Calculated properties

Crystal; Symmetry; System; Method; Remark; Result
Fe3Pd3Ni2; Pmmm; -; TPSS; -; "density of states within about 0.2 eV of the Fermi energy 0.667 states/eV per atom; spin polarisation in the vicinity of the Fermi level -59.09 %; largest on-site spin moment 3.120 Bohr magnetons"
Zr3Co2Cu3; No. 189; -2.25% [0001] uniaxial strain, lateral dimensions fixed; r2SCAN; -; "density of states within about 0.2 eV of the Fermi energy 0.797 states/eV per atom; E_strain 4.773 meV per atom; uniaxial stress σ (positive in tension) -4.628 GPa"
Ti3Co2Cu2; I4/mmm; at 9 GPa; AM05; -; "density of states within about 0.2 eV of the Fermi energy 0.878 states/eV per atom; largest on-site spin moment 0.001 Bohr magnetons"
A15 Mo3Al; Pm-3n; +2% uniaxial strain along [111]; SG4; -; "density of states within about 0.2 eV of the Fermi energy 0.450 states/eV per atom; E_strain 5.123 meV per atom; uniaxial stress σ (positive in tension) 5.620 GPa"
LiAu2F6; No. 150; lattice parameters set to LiCu2F6 values; r2SCAN; -; density of states within about 0.2 eV of the Fermi energy 0.376 states/eV per atom
BaSn; No. 194; -; HSE06; doubtful; "density of states within about 0.2 eV of the Fermi energy 0.757 states/eV per atom; average v_F 6.419 10⁵ m/s"
MoAu5; Cmmm; -; BEEF-vdW; not the ground state; "density of states within about 0.2 eV of the Fermi energy 0.609 states/eV per atom; spin polarisation in the vicinity of the Fermi level 3.31 %; largest on-site spin moment 2.288 Bohr magnetons"
MoPt2; No. 71; -2% equibiaxial strain in (010); r2SCAN; -; "density of states within about 0.2 eV of the Fermi energy 0.583 states/eV per atom; average v_F 5.690 10⁵ m/s; E_strain 17.37 meV per atom; avg. in-plane stress (+ = tension) -9.752 GPa"
Ti3Pd2PtGe2Si; Amm2; -; r2SCAN; -; density of states within about 0.2 eV of the Fermi energy 0.489 states/eV per atom
Ni2Si; Fm-3m; on the lattice of Pd2Si; optB86b-vdW; -; "density of states within about 0.2 eV of the Fermi energy 0.848 states/eV per atom; average v_F 3.934 10⁵ m/s; largest on-site spin moment 0.000 Bohr magnetons"
PtCu3Al; No. 44; shear strain of +2.25% between the [001] and [100] directions; r2SCAN+D3(BJ)-ATM; -; density of states within about 0.2 eV of the Fermi energy 0.296 states/eV per atom
Co3Ni; No. 187; +0.5% equibiaxial strain in (0001); LDA; -; "density of states within about 0.2 eV of the Fermi energy 1.002 states/eV per atom; average v_F 2.931 10⁵ m/s; spin polarisation in the vicinity of the Fermi level -60.55 %; largest on-site spin moment 1.526 Bohr magnetons; E_strain 0.817 meV per atom; avg. in-plane stress (+ = tension) 2.449 GPa"
Ru3Ge; No. 221; -; HSE06; -; "density of states within about 0.2 eV of the Fermi energy 0.624 states/eV per atom; spin polarisation in the vicinity of the Fermi level -63.77 %; Voigt–Reuss–Hill shear modulus 37.06 GPa; E_Hill 105.7 GPa; elastic stiffness c11 264.7 GPa; elastic stiffness c12 225.0 GPa"
Ti4CN3; No. 65; +1.6% uniaxial strain parallel to [010]; PBEsol; -; "density of states within about 0.2 eV of the Fermi energy 0.365 states/eV per atom; E_strain 3.829 meV per atom; uniaxial stress σ (positive in tension) 8.303 GPa"
YCoIn5; No. 123; +2.4% uniaxial strain parallel to [001]; BLYP; -; "density of states within about 0.2 eV of the Fermi energy 0.467 states/eV per atom; E_strain 2.762 meV per atom; uniaxial stress σ (positive in tension) 1.386 GPa"
SrMoAsO2; No. 123; -; optB88-vdW; -; density of states within about 0.2 eV of the Fermi energy 0.366 states/eV per atom
RuRhNiIr; Cmm2; -; r2SCAN; -; "density of states within about 0.2 eV of the Fermi energy 1.533 states/eV per atom; average v_F 3.356 10⁵ m/s"
Pb2HgSnTeSe3; No. 6; P = 6 GPa; PBEsol; -; density of states within about 0.2 eV of the Fermi energy 0.198 states/eV per atom
Sn2S2SeTe; Cm; -; rev-vdW-DF2; -; density of states within about 0.2 eV of the Fermi energy 0.190 states/eV per atom
LuNb2Al4; No. 139; +1% equibiaxial strain in (001); r2SCAN+SOC; -; "density of states within about 0.2 eV of the Fermi energy 0.450 states/eV per atom; E_strain 3.054 meV per atom; avg. in-plane stress (+ = tension) 2.571 GPa"
FeCuGa2; P4/mmm; -; r2SCAN; doubtful: it relaxed to a cell whose proportions differ from the given one's by over 8%; "density of states within about 0.2 eV of the Fermi energy 0.345 states/eV per atom; average v_F 6.062 10⁵ m/s; spin polarisation in the vicinity of the Fermi level -19.53 %; largest on-site spin moment 2.467 Bohr magnetons"
Ru3PtNiAl5; No. 99; shear strain of +1.5% between the [001] and [100] directions; HSE06; -; "density of states within about 0.2 eV of the Fermi energy 0.221 states/eV per atom; E_strain 1.024 meV per atom; stress in shear 1.670 GPa"
NiSn2; No. 140; -; PBEsol; -; density of states within about 0.2 eV of the Fermi energy 0.461 states/eV per atom
TaNb3C4; No. 221; -; r2SCAN; -; density of states within about 0.2 eV of the Fermi energy 0.332 states/eV per atom
ScAuGa; No. 189; -; PBEsol; -; "density of states within about 0.2 eV of the Fermi energy 0.269 states/eV per atom; Voigt–Reuss–Hill shear modulus 62.02 GPa; E_Hill 158.2 GPa; elastic stiffness c11 209.1 GPa; elastic stiffness c12 76.05 GPa; elastic stiffness c13 88.37 GPa"
In3BN2P2; No. 156; -; MS1; -; density of states within about 0.2 eV of the Fermi energy 0.085 states/eV per atom
NbPd2CoSi4; Pm; on the lattice of ZrPd2CoSi4; PBEsol; -; density of states within about 0.2 eV of the Fermi energy 0.382 states/eV per atom
Zr2W2N3; No. 12; -; PBEsol; -; density of states within about 0.2 eV of the Fermi energy 0.254 states/eV per atom
InGaAs2; No. 166; -0.75% equibiaxial strain in (11-20); HSE06; -; "density of states within about 0.2 eV of the Fermi energy 0.451 states/eV per atom; average v_F 8.550 10⁵ m/s"
Ba3LaAg4; No. 123; -; HSE12s; -; density of states within about 0.2 eV of the Fermi energy 0.784 states/eV per atom
Y4Co4InGa; No. 5; spin-unpolarized; HISS; -; "density of states within about 0.2 eV of the Fermi energy 0.403 states/eV per atom; energy relative to the ferromagnetically initialized state 1034 meV per Co atom"
RhPt5; No. 123; +4.5% equibiaxial strain in (001); r2SCAN; -; "density of states within about 0.2 eV of the Fermi energy 1.751 states/eV per atom; avg. in-plane stress (+ = tension) 7.439 GPa"